Computed values

At the r2SCAN meta-GGA level, Ni2AlSiGe2 (space group P1, triclinic) shows a density of states within about 0.4 eV of the Fermi level of 0.225 states/eV per atom. At the r2SCAN meta-GGA level, HfTiGe (space group P4/nmm, tetragonal) shows a density of states within about 0.4 eV of the Fermi level of 0.723 states/eV per atom. According to rMS-RPBEl, CaYSeS (space group P4/mmm, tetragonal) (superlattice with a 3 + 3 repeat) has a density of states within about 0.4 eV of the Fermi level of 0.302 states/eV per atom. According to DFT-LDA, cubic SrNbO3 has a density of states within about 0.4 eV of the Fermi level of 0.242 states/eV per atom. According to TM, Mo6RhGa (space group Pm-3, cubic) has a density of states within about 0.4 eV of the Fermi level of 0.903 states/eV per atom. At the optB88-vdW level, CoAgCu4 (space group Amm2, orthorhombic) (superlattice with a 1 + 1 repeat) shows a density of states within about 0.4 eV of the Fermi level of 0.672 states/eV per atom, a spin polarisation near the Fermi level of -49.06 % and a largest spin moment on one atom of 1.357 μB. At the N12 level, CrB-type YGe shows a density of states within about 0.4 eV of the Fermi level of 0.494 states/eV per atom. At the DFT-LDA level, cubic perovskite BaNbO3 shows a density of states within about 0.4 eV of the Fermi level of 0.250 states/eV per atom. According to MS-PBEl, BaSrHgSn (space group P4/mmm, tetragonal) (superlattice with a 1 + 1 repeat) has a density of states within about 0.4 eV of the Fermi level of 0.546 states/eV per atom. At the LDA (VWN) level, NbVTe4 (space group P-3m1, trigonal) (superlattice with a 1 + 1 repeat) shows a density of states within about 0.4 eV of the Fermi level of 0.772 states/eV per atom, a spin polarisation near the Fermi level of 10.59 % and a largest spin moment on one atom of 0.677 μB. According to WC, CuO (space group P4_2/mmc, tetragonal) has a density of states within about 0.4 eV of the Fermi level of 0.556 states/eV per atom, an elastic constant C11 of 230.7 GPa, an elastic constant C12 of 91.41 GPa, an elastic constant C13 of 149.7 GPa and an elastic constant C33 of 381.1 GPa. According to DFT-LDA, VS2 (space group P-3m1, trigonal) has a density of states within about 0.4 eV of the Fermi level of 0.612 states/eV per atom. At the HSE06 hybrid DFT level, UPS (space group P4/nmm, tetragonal) shows a density of states within about 0.4 eV of the Fermi level of 0.327 states/eV per atom, a spin polarisation near the Fermi level of 28.38 % and a largest spin moment on one atom of 1.854 μB. Measurements on UPS (P4/nmm) find an ordered moment of 1.6 μB (ZrSiS type, for U). At the DFT (PBEsol) level, FeCo2Pt2Pd3 (space group P4/nmm) (2 + 2 superlattice) shows a density of states within about 0.4 eV of the Fermi level of 1.075 states/eV per atom, a spin polarisation near the Fermi level of -32.34 % and a largest spin moment on one atom of 2.950 μB. According to r2SCAN+SOC, VMoB3 (space group Amm2, orthorhombic) (superlattice with a 1 + 1 repeat) has a density of states within about 0.4 eV of the Fermi level of 0.372 states/eV per atom. According to optB88-vdW, Zn2VSe2S2 (space group C2, monoclinic) (superlattice with a 1 + 1 repeat) has a density of states within about 0.4 eV of the Fermi level of 0.311 states/eV per atom, a spin polarisation near the Fermi level of 97.61 % and a largest spin moment on one atom of 1.153 μB.